DD-PBE0 on HSE06 geometries gives substitutional Mg on the Si site adjacent to substitutional S on the C site in 4H-carborundum (P6₃mc, no. 186) (4H polytype, charge +1, spin 1/2, on the quasi-cubic site of C and the quasi-cubic site of Si, about C1 symmetry, nucleus: Si with 4 C at 1.85 to 1.90 Å, 1.85 Å from the atom with the most spin) a net spin on the atom (in its Voronoi cell) of 0.002 electrons.
DFT-HSE06 predicts that Na on Al's site in wurtzite AlN (P63mc) (charge +1, spin 3/2, about C3v symmetry, nucleus: N with 3 Al at 1.88 to 1.91 Å and 1 Na at 2.19 Å, with the most spin, mean of 3 alike) has a net p spin on the atom (in its PAW sphere) of 0.475 electrons.
DFT-HSE06 predicts that substitutional Sb on the Sn site adjacent to substitutional Zn on the Sn site in tetragonal rutile tin(IV) oxide (charge +1, spin 1, about C1 symmetry, nucleus: Sn with 6 O at 2.00 to 2.16 Å, 2.16 Å from the atom with the most spin, mean of 2 alike) (remark: the isotropic part lacks core polarization) has an isotropic ¹¹⁹Sn hyperfine coupling a of 66.5 MHz and an axial ¹¹⁹Sn hyperfine coupling b (A∥ = a + 2b) of 3.15 MHz.
DFT-r2SCAN gives a Zn atom (bonded to 5 O; 3.45 Å from the defect) at interstitial H (charge -1; as H on metal; nearest metals Zn at 1.7 Å, In at 2.0 Å, Zn at 2.8 Å, In at 3.3 Å and Zn at 3.4 Å) in amorphous In-Ga-Zn oxide (In:Ga:Zn = 1:1:4) (remark: not checked against measurements; a learned potential made the glass; usually not the lowest form at this charge; without the cell's charged background, about 0.2 eV higher per unit of positive charge; with the core hole its sign may differ) an initial-state Zn 1s binding-energy shift (relative to its element's mean in the defect-free film) of 0.16 eV and an initial-state Zn 1s binding-energy shift (relative to the same atom without the defect) of 0.00 eV.
ωB97M-V/C-PCM//B3LYP-D4 gives the aqueous etch step in which water, assisted by NH₃, cleaves the Si-Si bond of the Si cluster model Si(SiH₃)₃-SiH₃ (extra explicit waters: 3, etchant: 1 M, mechanism: associative) (remark: this method missed its lab check) a Gibbs energy of the reactant complex relative to the separated reactants (25 °C) of 41.5 kJ/mol, a Gibbs energy of the first transition state relative to the separated reactants (Si-O forms and H transfer, 25 °C) of 88.0 kJ/mol, a Gibbs energy of the first intermediate relative to the separated reactants (adduct, 25 °C) of 78.4 kJ/mol, a Gibbs energy of the second transition state relative to the separated reactants (Si-Si breaks, 25 °C) of 112.8 kJ/mol, a Gibbs energy of the second intermediate relative to the separated reactants (with the bond broken and a new group on the center, 25 °C) of 101.7 kJ/mol and a Gibbs energy of the product complex relative to the separated reactants (25 °C) of -7.6 kJ/mol.
TASK on r2SCAN geometries predicts that 4H-SiC (P63mc) with Mg on 6.25% of the Si sites (3.0×10²¹ cm⁻³) (periodic array of neutral dopants, site beside 4 C (quasi-cubic), at the undoped r2SCAN lattice, site symmetry 3m, no spin-orbit coupling) (remark: not checked against measurements; another form is close in energy, and other methods may prefer it; the valence band edge is ill-defined) has a calculated mean energy of the second-lowest minority-spin impurity band in the gap (above the valence band edge) of 1.24 eV, a calculated bottom of the second-lowest minority-spin impurity band in the gap (above the valence band edge) of 0.67 eV, a calculated top of the second-lowest minority-spin impurity band in the gap (above the valence band edge) of 1.56 eV, a filling of the second-lowest minority-spin impurity band in the gap of 0.0 %, a share on Mg of the second-lowest minority-spin impurity band in the gap of 7 % and a share on Mg's neighbors of the second-lowest minority-spin impurity band in the gap of 70 %.
DFT-r2SCAN predicts that an O atom (bonded to 2 Ga and 1 Zn at 1.82 to 2.08 Å) in a-GaZnO (Ga:Zn = 5:1) (sample 7, generated by quenching, no defect introduced) (remark: such values missed their lab check; a learned potential made the glass) has a quadrupole coupling C_Q of ¹⁷O of 5.94 MHz and a field-gradient asymmetry η of 0.30.
rev-vdW-DF2 predicts that interstitially dissolved S in the subsurface region of CoAl(110) terminated by Al and Co (1.5 S atoms/nm², lowest-energy site 2.15–4.3 Å below the surface) (remark: magnetic, but relaxed without spin; metastable, as a structure with a displaced host atom lies lower) has a vibrational frequency of S in the fixed host (lowest of three modes) of 242 cm⁻¹, a vibrational frequency of S in the fixed host (middle of three modes) of 336 cm⁻¹ and a vibrational frequency of S in the fixed host (highest of three modes) of 484 cm⁻¹.
RPBE//r2SCAN+rVV10 gives the reaction Hf* + 4 F* + CH3OH(g) → HfF3(OCH3)(g) + HF(g) at the added Hf atom (originally bonded to 6 F) on (100) HfF₄ with one additional HfF₄ unit (1.52 nm² surface cell) (remark: r2SCAN+rVV10 missed its lab check on which materials etch) an overall reaction energy per atom removed of 0.29 eV.
DFT-HSE06 gives substitutional Ge on the Pb site in B1 lead monoselenide a distance from the Ge atom to its nearest neighbour, Se (charge 0) of 2.61 Å and a displacement of the Ge atom from the lattice site (charge 0) of 0.31 Å.
harmonic transition-state theory on rev-vdW-DF2 predicts that the reaction SiH2Cl2* → SiHCl2* + H* on Si-terminated tetragonal WSi2(112) precovered with 14.5 F per nm² (1.24 nm² cell) (remark: this method missed its lab check on clean surfaces' barriers; the surface itself rearranges; the layer rearranges into a lower form than its reference; the layer has a lower arrangement that the search missed; counts from the reactant's rearranged layer; may include a further rebuilding of the surface) has a log10 of the forward rate constant in s⁻¹ (200 °C) of -1.9, a log10 of the forward rate constant in s⁻¹ (300 °C) of 0.5 and a log10 of the forward rate constant in s⁻¹ (400 °C) of 2.2.
r2SCAN with HSE06 band edges + a polaron self-interaction correction gives substitutional Cu on the Al site in ordered In₀.₂₅Al₀.₇₅P (P4̄3m, no. 215) (atomically ordered alloy, each species in equilibrium with its pure elemental phase) (remark: not checked against measurements) a formation energy with Fermi level in mid gap of 2.54 eV and a most stable charge with Fermi level in mid gap of -1 e.